binary-encounter-Bethe (BEB) theory on G0W0 levels//ωB97X-D3(BJ) predicts that gaseous GeF3(OH) (name: trifluoro(hydroxy)germane) (remark: not checked against measurements) has a total ionization cross section at an incident electron energy of 15 eV of 0.0528 Å², a total ionization cross section at an incident electron energy of 20 eV of 1.08 Å², a total ionization cross section at an incident electron energy of 30 eV of 3.50 Å², a total ionization cross section at an incident electron energy of 50 eV of 6.13 Å², a total ionization cross section at an incident electron energy of 70 eV of 7.23 Å² and a total ionization cross section at an incident electron energy of 100 eV of 7.70 Å².

binary-encounter-Bethe (BEB) theory on G0W0 levels//ωB97X-D3(BJ) gives gaseous c-C4H3F5 (name: 1,1,2,2,3-pentafluorocyclobutane) (remark: not checked against measurements) a total ionization cross section at an incident electron energy of 15 eV of 0.286 Å², a total ionization cross section at an incident electron energy of 20 eV of 1.90 Å², a total ionization cross section at an incident electron energy of 30 eV of 5.92 Å², a total ionization cross section at an incident electron energy of 50 eV of 10.4 Å², a total ionization cross section at an incident electron energy of 70 eV of 12.3 Å² and a total ionization cross section at an incident electron energy of 100 eV of 13.1 Å².

binary-encounter-Bethe (BEB) theory on G0W0 levels//ωB97X-D3(BJ) gives gaseous Ti(CF3)4 (name: tetrakis(trifluoromethyl)titanium) (remark: not checked against measurements) a total ionization cross section at an incident electron energy of 15 eV of 0.562 Å², a total ionization cross section at an incident electron energy of 20 eV of 2.88 Å², a total ionization cross section at an incident electron energy of 30 eV of 9.63 Å², a total ionization cross section at an incident electron energy of 50 eV of 17.4 Å², a total ionization cross section at an incident electron energy of 70 eV of 21.0 Å² and a total ionization cross section at an incident electron energy of 100 eV of 22.8 Å².

binary-encounter-Bethe (BEB) theory on G0W0 levels//ωB97X-D3(BJ) gives gaseous i-C3F7CN (name: heptafluoroisobutyronitrile) (remark: not checked against measurements) a total ionization cross section at an incident electron energy of 15 eV of 0.116 Å², a total ionization cross section at an incident electron energy of 20 eV of 1.64 Å², a total ionization cross section at an incident electron energy of 30 eV of 5.96 Å², a total ionization cross section at an incident electron energy of 50 eV of 11.2 Å², a total ionization cross section at an incident electron energy of 70 eV of 13.6 Å² and a total ionization cross section at an incident electron energy of 100 eV of 14.7 Å².

binary-encounter-Bethe (BEB) theory on G0W0 levels//ωB97X-D3(BJ) gives gaseous SnF2(OH)2 (name: difluorodihydroxotin) (remark: not checked against measurements) a total ionization cross section at an incident electron energy of 15 eV of 0.275 Å², a total ionization cross section at an incident electron energy of 20 eV of 1.88 Å², a total ionization cross section at an incident electron energy of 30 eV of 4.77 Å², a total ionization cross section at an incident electron energy of 50 eV of 7.72 Å², a total ionization cross section at an incident electron energy of 70 eV of 8.82 Å² and a total ionization cross section at an incident electron energy of 100 eV of 9.18 Å².

binary-encounter-Bethe (BEB) theory on G0W0 levels//ωB97X-D3(BJ) predicts that gaseous GaF3(OMe2) (name: (dimethyl ether)trifluorogallium) (remark: not checked against measurements) has a total ionization cross section at an incident electron energy of 15 eV of 0.306 Å², a total ionization cross section at an incident electron energy of 20 eV of 2.52 Å², a total ionization cross section at an incident electron energy of 30 eV of 6.68 Å², a total ionization cross section at an incident electron energy of 50 eV of 11.1 Å², a total ionization cross section at an incident electron energy of 70 eV of 12.8 Å² and a total ionization cross section at an incident electron energy of 100 eV of 13.4 Å².